First-principles data

According to DFT (PBEsol), Zn2SeTe (space group P3m1, #156) has an energy of formation of -0.50 eV per atom.
At the DFT (PBE) level, PZT 50/50 (Pb2ZrTiO6) (space group Pmm2, #25) shows an energy of formation of -2.36 eV per atom.
At the PBE+U level, Al2Ga6OsEu2 (space group P4/mmm, #123) shows an energy of formation of -0.23 eV per atom.
At the PBE+U level, Cr2Ho2O7 (space group I41/a, #88) shows an energy of formation of -2.98 eV per atom.